Q: What does SevenNet-0 (machine-learned potential) give for alpha-germanium nitride (uniaxial ε_[0001] = +3.6%, ε⊥ = 0)?
A: The strain energy is 13.56 meV/atom and the σ (uniaxial, tension positive) is 9.203 GPa.

Q: What does PET-OMat-S (machine-learned potential) give for Mg6S4TeSe (space group #143) (-3.6% biaxial strain parallel to (0001), zero out-of-plane strain)?
A: The strain energy is 24.88 meV/atom and the mean in-plane stress σ∥ (positive = tensile) is -4.691 GPa.

Q: What does PET-OMat-S (machine-learned potential) give for MnCoNi2 (space group #47) (ε_[100] = -0.8%, uniaxial)?
A: The strain energy is 0.368 meV/atom and the σ (uniaxial, tension positive) is -1.321 GPa.

Task: estimate the EAM (force field) result for L10 NiFe (space group P4/mmm) (-0.8% uniaxial strain along [001]).
Answer: strain energy 0.165 meV/atom and σ (uniaxial, tension positive) -0.537 GPa

Task: estimate the PBEsol result for GeBiSbTe4 (space group #160) (under biaxial strain of +2% in the (0001) plane).
Answer: strain energy 4.998 meV/atom and mean in-plane stress σ∥ (positive = tensile) 1.216 GPa

Q: What does PET-MAD-S 1.6 (machine-learned potential) give for ordered GaP0.5Sb0.5 (space group #160) (under biaxial strain of -2% in the (0001) plane)?
A: The strain energy is 8.079 meV/atom and the mean in-plane stress σ∥ (positive = tensile) is -2.743 GPa.

Task: estimate the PBEsol result for Nb5N6 (space group #193) (ε_[11-20] = +1.2%, uniaxial).
Answer: strain energy 2.045 meV/atom and σ (uniaxial, tension positive) 5.088 GPa

Task: estimate the Tersoff (force field) result for GeSi4 (space group R3m) (-1.5% uniaxial strain along [11-20]).
Answer: strain energy 2.029 meV/atom and σ (uniaxial, tension positive) -2.097 GPa

Q: What does PBE give for ordered In1.5Ga0.5O3 (space group #146) (-3% biaxial strain parallel to (0001), zero out-of-plane strain) (remark: doubtful)?
A: The strain energy is 32.19 meV/atom.

Task: estimate the rigid-ion Morse (force field) result for Mg2GeSiO6 (space group #146) (under biaxial strain of -3.6% in the (0001) plane).
Answer: strain energy 41.17 meV/atom and mean in-plane stress σ∥ (positive = tensile) -20.17 GPa

Task: estimate the Stillinger-Weber (force field) result for a 2D form of ordered WSe1.5Te0.5 (ΔL/L0 = +2.25% along the in-plane direction orthogonal to a shortest lattice vector, other dimensions clamped).
Answer: strain energy 5.869 meV/atom and uniaxial stress (tension positive) 2.543 N/m

Q: What does PET-OMAD-S (machine-learned potential) give for Pb2SiSe4 (space group #14) (under biaxial strain of -0.75% in the (001) plane)?
A: The strain energy is 0.198 meV/atom and the mean in-plane stress σ∥ (positive = tensile) is -0.152 GPa.

Q: What does SevenNet-0 (machine-learned potential) give for LaTa3O9 (space group #12) (ε_[010] = -1%, uniaxial)?
A: The strain energy is 0.842 meV/atom and the σ (uniaxial, tension positive) is -1.861 GPa.

Q: What does PBE+D3(BJ) give for GaBNAs (space group #187) (uniaxial ε_[11-20] = +2%, ε⊥ = 0)?
A: The strain energy is 7.198 meV/atom and the σ (uniaxial, tension positive) is 7.179 GPa.

Q: What does MACE-MPA-0+D3(BJ) (machine-learned potential) give for BaLaGaO4 (space group #107) (ε_[001] = +3%, uniaxial)?
A: The strain energy is 2.591 meV/atom and the σ (uniaxial, tension positive) is 0.774 GPa.

Q: What does PET-OMat-S (machine-learned potential) give for NiTi2S2Se2 (space group #8) (ε_[100] = -3%, uniaxial)?
A: The strain energy is 5.585 meV/atom and the σ (uniaxial, tension positive) is -3.412 GPa.